DFT results

r²SCAN run on YPt2Sn (space group No. 194) finished: rms atomic displacement of yttrium per Cartesian direction at 298 K = 0.075 Å, rms atomic displacement of platinum per Cartesian direction at 298 K = 0.079 Å, rms atomic displacement of tin per Cartesian direction at 298 K = 0.080 Å
r2SCAN+rVV10 run on gallium(II) selenide (space group No. 187) finished: rms atomic displacement of gallium per Cartesian direction at 298 K = 0.107 Å, rms atomic displacement of selenium per Cartesian direction at 298 K = 0.103 Å
r2SCAN+rVV10 run on HgBeTe2 (space group No. 33) finished: rms atomic displacement of mercury per Cartesian direction at 298 K = 0.149 Å, rms atomic displacement of beryllium per Cartesian direction at 298 K = 0.116 Å, rms atomic displacement of tellurium per Cartesian direction at 298 K = 0.107 Å
r²SCAN run on Hf6CoBi2 (space group No. 189) finished: rms atomic displacement of hafnium per Cartesian direction at 298 K = 0.076 Å, rms atomic displacement of cobalt per Cartesian direction at 298 K = 0.095 Å, rms atomic displacement of bismuth per Cartesian direction at 298 K = 0.069 Å
r²SCAN run on In6TeO12 (space group No. 148) finished: rms atomic displacement of indium per Cartesian direction at 298 K = 0.069 Å, rms atomic displacement of tellurium per Cartesian direction at 298 K = 0.054 Å, rms atomic displacement of oxygen per Cartesian direction at 298 K = 0.081 Å
r2SCAN+rVV10 run on CrSbS4 (space group C2/m) finished: rms atomic displacement of chromium per Cartesian direction at 298 K = 0.084 Å, rms atomic displacement of antimony per Cartesian direction at 298 K = 0.088 Å, rms atomic displacement of sulfur per Cartesian direction at 298 K = 0.091 Å
r²SCAN run on AgScF4 (space group No. 14) finished: rms atomic displacement of silver per Cartesian direction at 298 K = 0.240 Å, rms atomic displacement of scandium per Cartesian direction at 298 K = 0.103 Å, rms atomic displacement of fluorine per Cartesian direction at 298 K = 0.151 Å
r²SCAN run on Ag4GeP10 (space group No. 160) finished: rms atomic displacement of silver per Cartesian direction at 298 K = 0.112 Å, rms atomic displacement of germanium per Cartesian direction at 298 K = 0.102 Å, rms atomic displacement of phosphorus per Cartesian direction at 298 K = 0.091 Å
r²SCAN run on GeRuTe (space group P21/c) finished: rms atomic displacement of germanium per Cartesian direction at 298 K = 0.070 Å, rms atomic displacement of ruthenium per Cartesian direction at 298 K = 0.057 Å, rms atomic displacement of tellurium per Cartesian direction at 298 K = 0.062 Å
r²SCAN run on KAgZrSeS2 (space group P21/m) finished: rms atomic displacement of potassium per Cartesian direction at 298 K = 0.160 Å, rms atomic displacement of silver per Cartesian direction at 298 K = 0.137 Å, rms atomic displacement of zirconium per Cartesian direction at 298 K = 0.099 Å, rms atomic displacement of selenium per Cartesian direction at 298 K = 0.115 Å, rms atomic displacement of sulfur per Cartesian direction at 298 K = 0.100 Å
r²SCAN run on magnesium germanium phosphide (space group No. 115) finished: rms atomic displacement of magnesium per Cartesian direction at 298 K = 0.104 Å, rms atomic displacement of germanium per Cartesian direction at 298 K = 0.088 Å, rms atomic displacement of phosphorus per Cartesian direction at 298 K = 0.092 Å
r²SCAN run on Ca2PtGe3 (space group No. 191) finished: rms atomic displacement of calcium per Cartesian direction at 298 K = 0.102 Å, rms atomic displacement of platinum per Cartesian direction at 298 K = 0.086 Å, rms atomic displacement of germanium per Cartesian direction at 298 K = 0.095 Å
r²SCAN run on SmZn12 (space group No. 139) finished: rms atomic displacement of samarium per Cartesian direction at 298 K = 0.072 Å, rms atomic displacement of zinc per Cartesian direction at 298 K = 0.103 Å
r2SCAN+rVV10 run on BiAl2Te4 (space group No. 126) finished: rms atomic displacement of bismuth per Cartesian direction at 298 K = 0.128 Å, rms atomic displacement of aluminum per Cartesian direction at 298 K = 0.119 Å, rms atomic displacement of tellurium per Cartesian direction at 298 K = 0.119 Å
r2SCAN+rVV10 run on Ba2BiFeS5 (space group No. 62) finished: rms atomic displacement of barium per Cartesian direction at 298 K = 0.107 Å, rms atomic displacement of bismuth per Cartesian direction at 298 K = 0.111 Å, rms atomic displacement of iron per Cartesian direction at 298 K = 0.098 Å, rms atomic displacement of sulfur per Cartesian direction at 298 K = 0.111 Å
r²SCAN run on calcium selenite (space group No. 14) finished: rms atomic displacement of calcium per Cartesian direction at 298 K = 0.090 Å, rms atomic displacement of selenium per Cartesian direction at 298 K = 0.079 Å, rms atomic displacement of oxygen per Cartesian direction at 298 K = 0.107 Å
r²SCAN run on Mg2Pd (space group No. 227) finished: rms atomic displacement of magnesium per Cartesian direction at 298 K = 0.105 Å, rms atomic displacement of palladium per Cartesian direction at 298 K = 0.099 Å
r2SCAN+U run on Mn7SiO12 (space group No. 142) finished: rms atomic displacement of manganese per Cartesian direction at 298 K = 0.070 Å, rms atomic displacement of silicon per Cartesian direction at 298 K = 0.059 Å, rms atomic displacement of oxygen per Cartesian direction at 298 K = 0.078 Å
r²SCAN run on Dy2OS2 (space group No. 14) finished: rms atomic displacement of dysprosium per Cartesian direction at 298 K = 0.075 Å, rms atomic displacement of oxygen per Cartesian direction at 298 K = 0.077 Å, rms atomic displacement of sulfur per Cartesian direction at 298 K = 0.084 Å
r²SCAN run on CuZnPtO4 (space group No. 74) finished: rms atomic displacement of copper per Cartesian direction at 298 K = 0.074 Å, rms atomic displacement of zinc per Cartesian direction at 298 K = 0.078 Å, rms atomic displacement of platinum per Cartesian direction at 298 K = 0.056 Å, rms atomic displacement of oxygen per Cartesian direction at 298 K = 0.076 Å
r2SCAN+U+rVV10 run on CoMn3O8 (space group No. 166) finished: rms atomic displacement of cobalt per Cartesian direction at 298 K = 0.070 Å, rms atomic displacement of manganese per Cartesian direction at 298 K = 0.072 Å, rms atomic displacement of oxygen per Cartesian direction at 298 K = 0.080 Å
r²SCAN run on YNiP (space group No. 194) finished: rms atomic displacement of yttrium per Cartesian direction at 298 K = 0.073 Å, rms atomic displacement of nickel per Cartesian direction at 298 K = 0.075 Å, rms atomic displacement of phosphorus per Cartesian direction at 298 K = 0.071 Å
r²SCAN run on BeGeP2 (space group No. 122) finished: rms atomic displacement of beryllium per Cartesian direction at 298 K = 0.086 Å, rms atomic displacement of germanium per Cartesian direction at 298 K = 0.073 Å, rms atomic displacement of phosphorus per Cartesian direction at 298 K = 0.074 Å
r2SCAN+U run on iron(III) phosphate (space group No. 63) finished: rms atomic displacement of iron per Cartesian direction at 298 K = 0.072 Å, rms atomic displacement of phosphorus per Cartesian direction at 298 K = 0.060 Å, rms atomic displacement of oxygen per Cartesian direction at 298 K = 0.077 Å